Simulation summary

r2SCAN ΔSCF on r2SCAN+rVV10 geometries run on hydroxylated α-Al2O3(0001) slab carrying 15.3 bridging OH groups per square nanometer of surface, B atom (in BCl2; bonded to 2 Cl, and to O of the surface) of the adsorbed product of the step O-H* + BCl3 → O-BCl2* + HCl, surface coverage 0.73 nm⁻² (remark: not checked against measurements; the product may have lower forms) finished: B 1s binding-energy shift excluding final-state relaxation, relative to B coordinated to 3 Cl in gaseous BCl3 = -1.65 eV
optB88-vdW//rev-vdW-DF2 run on CH3NHCH(ads) → CH3NHC(ads) + H(ads) on the Mo(110) surface (remark: not checked against measurements) finished: reaction energy at infinite separation of the adsorbed species = -0.54 eV
DD-r2SCAN run on monoclinic gallium(III) oxide, Bi-for-Ga substitution (Bi_Ga), lowest-energy configuration for each charge state (remark: not checked against measurements) finished: Ω_rel at q = 0 = 16.7 Å3, strain derivative of the formation energy in charge state 0 under tensile biaxial strain in the (001) plane = -318 meV/%, ∂E_form/∂ε for [100] uniaxial loading with free lateral relaxation, tensile strain positive, charge 0 = -63 meV/%
RPBE ΔSCF on r2SCAN+rVV10 geometries run on adsorbate-free cubic-phase TaN(100) with structural distortion, C atom (in C3H9Si; bonded to 3 H and Si; one of 3 alike) of reacted SiMe3(NMe2) (split into C3H9Si (on N) and C2H6N (on Ta)), surface coverage 0.65 nm⁻² (remark: its lab check passed, but had no case like this; the thin slab distorts; the surface is metastable, as it has a lower form; the slab is probably too thin, so it may be 0.4 eV off; other products may be lower) finished: C 1s binding energy (referenced to the Fermi level, calibrated to one measured line) = 285.07 eV
transition-state theory on r2SCAN+rVV10 run on Si(100) 2×1 with both atoms of every dimer bearing one F, etch step (*Si)GeF3 + HF(g) → *SiH + GeF4(g) (HF breaking the last Ge-Si back bond; once the site has reacted with 2 F2; Ge in place of the reacting Si atom), surface area of 1.18 nm² per cell (remark: this method missed its lab check on barriers) finished: log10 of the pseudo-first-order rate constant in s⁻¹ per free site, from the gas at 1 Torr and 25 °C = -23.5, log10 of the pseudo-first-order rate constant in s⁻¹ per free site, from the gas at 1 Torr and 250 °C = -12.3, log10 of the pseudo-first-order rate constant in s⁻¹ per free site, from the gas at 1 Torr and 600 °C = -6.2, log10 of the rate constant (s⁻¹) from the adsorbed state at 25 °C = -20.1, log10 of the rate constant (s⁻¹) from the adsorbed state at 250 °C = -6.1, log10 of the rate constant (s⁻¹) from the adsorbed state at 600 °C = 1.4
r2SCAN-D4//ωB97X-D3(BJ) run on vapor-phase elimination of atomic O from IrOF2 to give IrF2 (remark: not checked against measurements; includes a large, rough spin-orbit shift) finished: bond strength (BDE, 0 K) = 4.85 eV
DD-r2SCAN run on AlN (aluminum nitride), Ge-for-N substitution (Ge_N), lowest-energy configuration for each charge state (remark: not checked against measurements) finished: lowest of the three principal elastic dipole components, charge +1, Fermi level pinned to the VBM (positive = lattice dilation) = 18.4 eV, median eigenvalue of Pij for q = +1 and EF = Ev (positive = lattice expansion) = 24.1 eV, largest principal value of the elastic dipole tensor in charge state +1 with the Fermi level at the VBM (positive for lattice expansion) = 26.9 eV
r2SCAN run on InGaZnO4 in a low-density amorphous state at 5.53 g/cm³, O atom (bonded to 1 In, 1 Ga and 1 Zn; 2.90 Å from the defect) at an O vacancy (charge +2; the missing O was bonded to 1 Ga and 2 Zn; nearest metals Zn at 2.2 Å, Ga at 2.3 Å, Zn at 2.5 Å, Zn at 3.1 Å and Ga at 3.7 Å) (remark: not checked against measurements; a learned potential made the glass; without the cell's charged background, about 0.2 eV higher per unit of positive charge; with the core hole its sign may differ) finished: initial-state O 1s binding energy relative to the average for oxygen in the defect-free film = -0.05 eV, ΔEB(O 1s, initial state) with respect to the same site in the defect-free cell = 0.21 eV
r2SCAN+rVV10 run on a-SiO2 with 4.1 OH/nm², reaction O-H* + O-WF5* → (O)2WF4* + HF (later ligand exchange; following O-H* + WF6 → O-WF5* + HF; the grafted W is bonded to one O of the surface), A = 1.45 nm² per surface cell (remark: one patch of a glass that a learned potential made) finished: W–O distance for the bond formed in the reaction, in the product = 1.89 Å
r2SCAN+rVV10 run on unsupported 8-cation-layer HfO2 (100) slab cleaved from the tetragonal P42/nmc phase, indexing cell 3.6 Å × 3.6 Å × 5.2 Å, O-to-NH substitution density of 1 per 37 Å² per side (remark: not checked against measurements; the film left that phase as it relaxed, and what it became depends on the search) finished: mean metal–ligand bond distance ⟨d⟩ in metal layer 1 numbered from the surface and averaged over the two faces = 2.110 Å, mean metal–ligand bond distance ⟨d⟩ in metal layer 2 numbered from the surface and averaged over the two faces = 2.133 Å, mean metal–ligand bond distance ⟨d⟩ in metal layer 3 numbered from the surface and averaged over the two faces = 2.108 Å, mean metal–ligand bond distance ⟨d⟩ in metal layer 4 numbered from the surface and averaged over the two faces = 2.116 Å
one-shot HSE06 on r2SCAN+rVV10 orbitals and geometries run on a free-standing (100) film of 6 cation layers cut from rutile (P42/mnm) TiO2, 2×2 cell, with 1 H2O taken up on each face per 54 Å² cell (remark: not checked against measurements; sensitive to the arrangement of H; the k-mesh can miss a band edge) finished: ionization energy averaged over both surfaces = 8.29 eV
LDA run on wurtzite Al0.67Sc0.33N with La on 8.33% of the cation sites, (0001) film at -3% biaxial strain, one quasi-random Al28Sc16La4N48 cell, uniform polarization reversal through the layered hexagonal structure (remark: not checked against measurements) finished: polarisation switching barrier = 445.6 meV per formula unit, energy of the switched state relative to the initial state, with the dopant sites unchanged = 13.2 meV per formula unit, half the switched polarization along c = 122.4 μC cm⁻²
HISS run on an O vacancy near the interface of amorphous HfO2 on amorphous SiO2, 0.3 Å into the amorphous HfO2 from interface 1 (remark: one site in one model; a lower structure may be missing; the same calculation in HSE06 missed its lab check) finished: (+2/0) charge transition level above the a-HfO2 VBM = 3.73 eV
r2SCAN-D4//ωB97X-D3(BJ) run on vapor-phase oxidative addition (OA) step Ru(CO)3 + CH3OH → RuH(CH3O)(CO)3 (remark: the same calculation in ωB97M-V missed its lab check on activation energies) finished: activation enthalpy at 298 K relative to the separated reactants on the singlet surface = -34.2 kJ/mol
r2SCAN on HSE06 geometries run on GaN (gallium nitride), Ti interstitial defect (Ti_i), charge +2, spin 1, about C3v symmetry, nucleus: Ga with 4 N at 1.90 to 2.03 Å and 1 Ti at 2.65 Å, 2.65 Å from the atom with the most spin, mean of 3 alike (remark: the isotropic part lacks core polarization; in a test radical the isotropic part was over 25% off the all-electron value) finished: Fermi contact term for ⁶⁹Ga = -20.5 MHz, ⁶⁹Ga anisotropic hyperfine parameter b (A∥ = a + 2b) = -1.04 MHz
ωB97M-V//PBE0-D3(BJ) run on gas-phase reaction ZnMe(iPr) → ZnHMe + propene (remark: not checked against measurements) finished: 298 K reaction enthalpy = 78.1 kJ/mol, reaction Gibbs energy, ΔrG, at T = 298 K and p = 1 bar = 35 kJ/mol, reaction Gibbs energy, ΔrG, at T = 500 K and p = 1 bar = 4 kJ/mol, reaction Gibbs energy, ΔrG, at T = 700 K and p = 1 bar = -27 kJ/mol
harmonic transition-state theory on optB88-vdW//rev-vdW-DF2 run on the reaction CH3N(CH)CHCN(CH2)CH3* + O* → CH3N(C)CHCN(CH2)CH3* + OH* on Co(0001) (remark: the same calculation in rev-vdW-DF2 missed its lab check on barriers; close to its periodic image, so may depend on the cell's size) finished: common logarithm of the rate constant of the forward reaction in s⁻¹ per site, at 200 °C and unit coverages = 0.4, common logarithm of the rate constant of the forward reaction in s⁻¹ per site, at 300 °C and unit coverages = 2.6, common logarithm of the rate constant of the forward reaction in s⁻¹ per site, at 400 °C and unit coverages = 4.2, log10 of the site-normalized backward rate constant in s⁻¹ at unit coverages, 300 °C = 1.3
r2SCAN run on Al5Mo (#167), aluminum-on-molybdenum-site plus molybdenum monovacancy pair (remark: not checked against measurements; uses lower magnetic states in which it wasn't relaxed) finished: ΔVm for basal-plane hops = 5.8 Å3, ν* (Vineyard), ⊥ c = 190 THz, absolute value of the imaginary vibrational frequency at the transition state for diffusion within the basal plane = 4.8 THz
rev-vdW-DF2 run on F/Cu(111), fluorine coverage of 2.0 nm⁻², most stable position finished: F height above the topmost atoms of the clean surface = 1.46 Å, nearest F–Cu separation = 2.09 Å, q_Bader(F) = -0.69 e
r2SCAN run on amorphous oxide with a metal composition of In:Ga:Zn = 2:1:1, In atom (bonded to 5 O; to 6 O without the defect; 3.33 Å from the defect) at an O vacancy holding one H (charge +1; as H on metal; the missing O was bonded to 3 In and 1 Ga; nearest metals In at 2.0 Å, Ga at 2.0 Å, In at 2.7 Å, In at 3.3 Å and Ga at 3.6 Å) (remark: such values missed their lab check, which had only other elements; a learned potential made the glass) finished: C_Q(¹¹⁵In) = -313 MHz, ηQ = 0.58
PBE0-D3(BJ)//ωB97X-D3(BJ) run on the gas-phase dissociative ionization e⁻ + Ge(SiMe3)Cl3 → Ge(SiMe3)Cl2⁺ + Cl + 2 e⁻ (remark: not checked against measurements) finished: thermodynamic energy threshold E_thr at 0 K = 10.81 eV
LAK on r2SCAN geometries run on amorphous oxide with a metal composition of In:Ga:Zn = 1:1:2, O atom (bonded to 2 In and 2 Zn; 3.15 Å from the defect) at interstitial H (charge -1; as H on metal; nearest metals Zn at 1.6 Å, Zn at 1.9 Å, Zn at 2.6 Å, Ga at 2.8 Å and Zn at 3.2 Å) (remark: such values missed their lab check; a learned potential made the glass; usually not the lowest form at this charge) finished: ¹⁷O quadrupole coupling C_Q (eQV_zz/h) = -1.62 MHz
PBEsol on r2SCAN+rVV10 geometries run on KTaO3 perovskite, (001)-oriented film under -1% biaxial strain, space group P4mm, pseudocubic setting with a ≤ b (remark: not checked against measurements) finished: a-axis Born effective charge averaged over the K atoms = 1.16 e, avg. K Born effective charge (BEC, bb component) = 1.16 e, site-averaged BEC of K along c = 1.15 e, a-axis Born effective charge averaged over the Ta atoms = 8.73 e, avg. Ta Born effective charge (BEC, bb component) = 8.73 e, site-averaged BEC of Ta along c = 8.38 e
r2SCAN+rVV10 run on adsorbate-free (111) surface of CoSi2 with Si/Co/Si as its top three atomic layers, surface Si atom (bonded to 3 Co and 3 Si, and to F of the adsorbate; 0.1 Å below the adsorbate-free surface's top heavy atom; one of 2 alike) beside reacted SF4 (split into FS (on Co and Si) and 3 × F (on Si)), surface coverage 0.91 nm⁻² (remark: other products may be lower) finished: minimum Si–Co bond length = 2.32 Å, largest bonded Si–Co distance = 2.36 Å, smallest bonded Si–Si distance = 2.49 Å, longest Si–Si bond = 2.55 Å, substrate–adsorbate bond distance d(Si–F) = 1.60 Å